Simulation summary

fluorine-terminated silicon (100) in the 2×1 reconstruction (one F at each end of every dimer), one impact of a neutral 5 eV F atom, incident along the normal, aimed at a point 0.1 Å from the highest Si atom, on a line that passes 0.59 Å from F 1.5 Å above the top and 0.10 Å from Si at the top, slab at 0 K by r²SCAN molecular dynamics (remark: the total energy wasn't well conserved; one trajectory, not a mean) → kinetic energy of the atoms that stay (at the run's end, after 486 fs) 3.51 eV, gain in potential energy (at the run's end, after 486 fs) -0.91 eV, energy carried off by the damping that stands for the surrounding solid (at the run's end, after 486 fs) 2.56 eV